Simulation summary

Be1 Cu2 Se4 Si1 (#82) by HSE06 → atomic volume 19.9 Å³/atom
Ba1 Cl1 H2 La1 O1 (#129) by r²SCAN+rVV10 → atomic volume 19.2 Å³/atom
PbTi2O6 (C2/m) by r²SCAN+U → atomic volume 12.1 Å³/atom
orthorhombic perovskite CaCrO<sub>3</sub> by r²SCAN+U → atomic volume 10.5 Å³/atom
LiF2 (Pnnm) by r²SCAN+rVV10 → atomic volume 9.4 Å³/atom
beta1-Cu3Al (Fm-3m) by r²SCAN → atomic volume 12.1 Å³/atom
O3 Sc1 Y1 (#73) by HSE06 → atomic volume 13.3 Å³/atom
Al1 Cu1 Mg14 O16 (#47) by r²SCAN → atomic volume 9.3 Å³/atom